Calculated properties

Compound  Case  Method  Energy relative to the unstrained cell [meV/atom]  Mean in-plane stress, positive in tension [GPa]
kesterite-type CZTSe  biaxial ε<sub>∥</sub> = +1%, (100) plane  r2SCAN+rVV10  1.012  0.707